Simulation summary

| formula | symmetry | system | functional | remark | result |
|---|---|---|---|---|---|
| beta-Ga2O3 | - | Si_Ga defect, charge +1, at a 4-fold site of Ga, Cs symmetry, local vibrational mode: the highest of 4, mainly a stretch of O-Si | HSE06 at r2SCAN's lattice | its lab check passed, but had no case like this | ν_harm 901 cm^-1 |
| bare W(110) | - | reaction CoCp(CO)2 → C7H4CoO2* + H* (by C-H scission; CoCp(CO)2 = dicarbonyl(cyclopentadienyl)cobalt), 1.13 nm² cell | RPBE//r2SCAN+rVV10 | not checked against measurements | energy change of reaction from isolated reactants to adsorbed products -2.33 eV |
| zinc-blende InAs | F-43m | P_As defect, electrically neutral, 1x10^20 defects/cc | HSE06 (partly with r2SCAN force constants) + T-matrix and Boltzmann transport | the same calculation in r2SCAN missed its lab check | average inverse relaxation time for phonon-defect scattering at 0.5 THz (mass term only) 0.0079 ns⁻¹; average inverse relaxation time for phonon-defect scattering at 1 THz (mass term only) 0.16 ns⁻¹; average inverse relaxation time for phonon-defect scattering at 1.5 THz (mass term only) 1.8 ns⁻¹; average inverse relaxation time for phonon-defect scattering at 2 THz (mass term only) 4.6 ns⁻¹ |
| gas-phase reaction Sn(OMe)4 + NH3 → Sn(NH2)(OMe)3 + MeOH | - | - | r2SCAN-D4//PBE0-D3(BJ) | not checked against measurements; the saddle lies below the separated products; the reactants first form a complex; the barrier from the reactants' complex may be much higher | ΔH^‡ at 298 K for one step, referenced to isolated reactants -13.4 kJ mol⁻¹ |
| bare Ru(0001) | - | reaction [C2H5O]* + Hf(OtBu)4 → OtBu* + [C2H5O]Hf(OtBu)3 (Hf(OtBu)4 = tetrakis(tert-butoxo)hafnium) at a full inhibitor layer of ethanol (bound by EtOH → C2H5O* + ½ H2; 5.7 per nm²), 1.57 nm² cell | optB88-vdW//r2SCAN+rVV10 | not checked against measurements; from a constrained structure, not a true saddle | E_TS relative to the separated reactants 2.74 eV; barrier height measured from the adsorbed state 3.89 eV |
| gas-phase reaction SiF3I → SiF3 + I | - | - | PBE0-D3(BJ) | - | ΔH_rxn at 298 K 320.7 kJ mol⁻¹; entropy of reaction at 298 K and 1 bar 135 J/(mol K) |
| methylated a-SiO2 slab modeling SiOCH, bearing 2.8 Si-CH3 groups and 1.4 OH groups per nm² | - | tricarbonyl(trimethylenemethane)ruthenium adsorbed on a full inhibitor layer of butyltrihydroxysilane (bound by Si(nBu)(OH)3 → SiC4H11O3* + H*; 2.8 per nm²), less one molecule per cell,, 1.45 nm² supercell | rev-vdW-DF2//r2SCAN+rVV10 | not checked against measurements; one patch of a glass that a learned potential made; the slab may have a lower form | adsorption energy of the intact molecule, negative when bound -0.67 eV |
| low-density amorphous InGaZnO4 (5.53 g/cm³) | - | In atom (neighbours O at 2.12, 2.14, 2.16, 2.17 and 2.32 Å; nearest metal Zn at 3.07 Å; 5.14 Å from the defect) at an O vacancy holding one H (charge 0; as H on metal; the missing O was bonded to 4 In; nearest metals In at 2.1 Å, In at 2.2 Å, In at 2.6 Å, In at 2.7 Å and Ga at 3.6 Å) | r²SCAN | not checked against measurements; a learned potential made the glass; this method's Ga and In couplings were 30 to 70% too small in two measured radicals; the isotropic part lacks core polarization; this form is never the stable one in HSE06 | a_iso(¹¹⁵In) 15.7 MHz; smallest-magnitude principal value of the ¹¹⁵In hyperfine tensor 15.0 MHz; ¹¹⁵In A-tensor principal value (middle by absolute value) 15.5 MHz; principal ¹¹⁵In hyperfine coupling constant of greatest magnitude 16.7 MHz |
| Si | Fd-3m | ordered substitutional alloy with C occupying 1/8 of the Si sites, charge-neutral Si7C cell with P-43m symmetry | RPBE | - | average cell edge a reduced to the host unit cell 5.222 Å |
| amorphous Ta2O5 with 4.7 OH per nm² | - | reaction C5H7O2* + H2O → Hacac + OH* at a full inhibitor layer of acetylacetone (enol) (bound by Hacac + OH* → C5H7O2* + H2O; 3.1 per nm²), 1.27 nm² cell, gas at 10 Pa | transition-state theory on ωB97M-V//r2SCAN+rVV10 | r2SCAN+rVV10 missed its lab check on layers' densities and losses; one patch of a glass that a learned potential made; the slab has a lower form; with estimated vibrations | −k_B d ln k_des/d(1/T) of the gaseous product at 250 °C 1.53 eV; log10 of the desorption rate constant of the gaseous product in s⁻¹ at 250 °C 4.9 |
| Li4RhH4 | I4/m | r2SCAN structure | HSE06 + Boltzmann transport with a constant relaxation time | the same calculation in r2SCAN missed its lab check on Hall coefficients for a constant mean free path; a component's sign depends on the scattering that is assumed | ordinary R_H (B ∥ a, B → 0, 295 K) 0.352 ×10⁻¹⁰ m³/C; low-field ordinary Hall coefficient R_H at 295 K for B ∥ c -8.19 ×10⁻¹⁰ m³/C; ordinary R_H at 295 K (low-field limit, directional average, negative if electron-like) -2.50 ×10⁻¹⁰ m³/C |
| Ti at the Σ11 (332)[1-10] symmetric tilt grain boundary in bcc Mo | - | substituting for Mo 3.8 Å from the boundary plane, one solute atom per 0.93 nm² | r²SCAN | this method missed its lab check | segregation energy relative to a substitutional site in bulk Mo (negative = favorable segregation) 0.12 eV |